| crystal | symmetry | system | functional | remark | result |
|---|---|---|---|---|---|
| amorphous Si3N4 with 4.3 NH2 and 4.3 NH per nm² | - | tricarbonyl(trimethylenemethane)ruthenium adsorbed on a full inhibitor layer of hexafluoroacetylacetone (enol) (bound by Hhfac + NH2* → C5HO2F6* + NH3; 1.7 per nm²), 1.16 nm² cell, gas at 10 Pa | transition-state theory on r2SCAN+rVV10 | not checked against measurements; one patch of a glass that a learned potential made; the slab has a lower form; with estimated vibrations | log10 of the equilibrium site occupancy (fraction of sites) by the intact molecule at 250 °C, neglecting reactions -9.1 |
| two-atom system of uncharged Pd and Au in free space | - | lowest-energy electronic solution found, head-on encounter, energy as ECM | scalar-relativistic r2SCAN | not checked against measurements | distance of closest approach at 1000 eV 0.745 Å; distance of closest approach at 3000 eV 0.548 Å |
| amorphous In-Ga-Zn oxide (In:Ga:Zn = 5:1:3) | - | O atom (bonded to 1 In and 2 Zn; to 2 In and 2 Zn without the defect; 2.87 Å from the defect) at interstitial H (charge -1; as H on metal; nearest metals Zn at 1.7 Å, Ga at 1.7 Å, Zn at 2.8 Å, Zn at 2.9 Å and Ga at 3.1 Å) | DFT-r2SCAN | not checked against measurements; a learned potential made the glass; usually not the lowest form at this charge; includes a lasting rearrangement of the glass; without the cell's charged background, about 0.2 eV higher per unit of positive charge; with the core hole its sign may differ | initial-state ΔBE(O 1s) vs. the O mean in the defect-free film -0.67 eV; O 1s binding energy shift without final-state effects, relative to the same atom in the absence of the defect -0.06 eV |
| clean W(110) | - | inhibitor layer of trimethoxy(phenyl)silane (bound by SiPh(OMe)3 → SiC9H13O3* + ½ H2), lateral cell area: 1.48 nm² | rev-vdW-DF2//r2SCAN+rVV10 | r2SCAN+rVV10 missed its lab check on layers' densities and losses; a molecule has in effect broken | differential adsorption reaction energy per molecule, 0.7 → 1.3 molecules/nm² (negative = exothermic) -2.48 eV; differential adsorption reaction energy per molecule, 1.3 → 2 molecules/nm² (negative = exothermic) -0.95 eV |
| clean TiN(100) | - | reaction [C2H3O2]* + Hf(NMe2)4 → NMe2* + [C2H3O2]Hf(NMe2)3* (Hf(NMe2)4 = tetrakis(dimethylamido)hafnium) at a full inhibitor layer of acetic acid (bound by AcOH → C2H3O2* + ½ H2; 5.6 per nm²), less one molecule per cell,, 1.78 nm² supercell, gas pressure 10 Pa | transition-state theory on optB88-vdW//r2SCAN+rVV10 | not checked against measurements; with estimated vibrations | log10 of the backward rate constant (s⁻¹) at 250 °C 10.2 |
| SiH₂I₂* → SiH₂I* + I* step on ruthenium/silicon-terminated CsCl-type RuSi(110) | - | - | r2SCAN+rVV10//rev-vdW-DF2 | not checked against measurements | reaction energy E_rxn, non-interacting separate adsorbates -0.62 eV |
| h-BN | P63/mmc | interstitial Al | G₀W₀@r2SCAN + r2SCAN+rVV10 relaxation energies | a lower state may be missing; the host's gap may be too narrow; not converged with the cell's size; not checked against measurements | trap level Et − Ev (+/0) 4.46 eV; trap level Et − Ev (0/−) 4.97 eV |
| Cu adatom bearing a cyclic CH₂CH₂CHCHCH₂CHCHCH ligand on Cu(111) | - | - | optB88-vdW//rev-vdW-DF2 | the same calculation in rev-vdW-DF2 missed its lab check | reaction energy of formation from solid copper, gaseous CH₄ and gaseous H₂ 8.34 eV |
| model structure 2 for the SiO₂-on-Si(001) system | - | O atom (bonded to 2 Si at 1.62 to 1.63 Å with an angle of 149°; 5.1 Å into the amorphous SiO2 from the interface) in a stack | DFT-HSE06 | one small model of the interface | IAO partial charge on O in the ground state -0.93 e |
| Rh | Fm-3m | N-O pair (interstitial N and interstitial O), 108-site supercell | RPBE on rescaled r2SCAN geometries | not checked against measurements | maximum binding energy among the configurations examined (attraction positive) 0.178 eV |
| amorphous phase of InGaZnO₄ (270 K/ps quench) | - | O atom (bonded to 3 Ga at 1.83 to 1.95 Å), non-defective cell, melt-quench realization 5 | DFT-r2SCAN | such values missed their lab check; a learned potential made the glass | ¹⁷O quadrupolar coupling constant C_Q 3.61 MHz; electric field gradient asymmetry parameter 0.89 |
| Si₃₀B₈O₇₂ model of borosilicate glass with four B for every 15 Si | - | one H2 molecule, most favorable site in one cell, center to nearest glass atom 3.18 Å before insertion, shortest contact after insertion 2.86 Å for H–O | r2SCAN on r2SCAN+rVV10 geometries | not checked against measurements; the glass is a bond-switching model | solution energy E_sol (gas-phase reference, negative = bound) -0.06 eV |
| dissociative attachment process e + TaClBr₂ → Br + TaClBr⁻ in the gas phase | - | - | ωB97M-V//ωB97X-D3(BJ) | not checked against measurements; a ground state's spin is unsure | thermodynamic threshold (T = 0 K) 2.31 eV |
| amorphous gallium-zinc oxide (1:2 Ga:Zn) | - | Zn atom (neighbours O at 1.92, 2.01 and 2.03 Å; H at 1.61 Å; nearest metal Zn at 2.78 Å; 1.61 Å from the defect) at an O vacancy holding one H (charge 0; as H on metal; the missing O was bonded to 1 Ga and 3 Zn; nearest metals Ga at 2.0 Å, Zn at 2.0 Å, Zn at 2.3 Å, Zn at 2.6 Å and Ga at 3.5 Å) | LAK on r2SCAN geometries | not checked against measurements; a learned potential made the glass; the isotropic part lacks core polarization; this form is never the stable one in HSE06 | ⁶⁷Zn Fermi contact coupling constant 28.4 MHz; smallest-magnitude ⁶⁷Zn A-tensor principal component 26.5 MHz; principal ⁶⁷Zn hyperfine coupling constant of intermediate magnitude 27.0 MHz; ⁶⁷Zn hyperfine principal value (largest in magnitude) 31.6 MHz |
| B1 magnesia | - | point defect Pd_Mg, lowest-energy configuration for each charge state | DFT-HSE06 | not checked against measurements | charge-state +1 relaxation volume, Fermi level pinned to the valence band edge 3.4 Å³; charge-state +1 relaxation volume, Fermi level pinned to the conduction band edge 13.7 Å³ |
| SiH₂(OH)–SnH₃ + H2O (aqueous Si–Sn cleavage, SiGeSn cluster model) | - | microsolvated by 3 additional waters, in pure water, direct adduct-free channel | r2SCAN-D4/SMD//B3LYP-D4 | this method missed its lab check; the change with temperature is unreliable | log10 of the reaction rate per bond in 1/s from the Eyring equation for pure water at 80 °C 5.1; log10 of the reaction rate per bond in 1/s from the Eyring equation for pure water at 160 °C 5.1 |